r2SCAN+D4 gives AuCs2CuSeTe in #12 (superlattice with 2/2 periodicity) an average electron effective mass of 0.35 mₑ. r2SCAN gives AgAu in Pbcm (2 + 2 superlattice) a density of 14.50 g cm⁻³, an average nearest-neighbour interatomic distance of 2.884 Å, an a of 5.839 Å, a lattice parameter b of 5.022 Å, a lattice parameter c of 4.763 Å and an average nearest-neighbor distance around Ag (CN = 12) of 2.911 Å. N12 predicts that AgAl2LaPd2 in #164 has an average volume per atom of 19.1 Å^3/atom. HISS+SOC predicts that a two-dimensional crystal of At2Pb (bilayer, one layer rotated by 180°, At directly above Pb) has a calculated energy band gap of 1.15 eV. PBEsol gives AgPtRh in #13 (superlattice with 2/2 periodicity) a density of states within about 0.4 eV of the Fermi energy of 1.165 states/eV per atom, a Hill-averaged shear modulus G_H of 77.53 GPa, a VRH Young's modulus of 207.9 GPa, a ν_VRH of 0.341, a longitudinal sound velocity v_l (polycrystalline) of 4.620 km/s and a polycrystalline transverse sound velocity of 2.272 km/s. HSE06 predicts that ZnCdSb2P2 in Pm (2 + 2 superlattice) has a calculated energy band gap of 0.00 eV. r2SCAN predicts that ordered Mg0.5Zn0.5S0.5Se0.25Te0.25 in #25 (superlattice with 1/1 periodicity) has an enthalpy of formation of -1.10 eV atom⁻¹. HSE06 predicts that ordered ScAgCuIn0.5Ga0.5 in #115 (superlattice with 3/3 periodicity) has an enthalpy of formation of -0.34 eV atom⁻¹.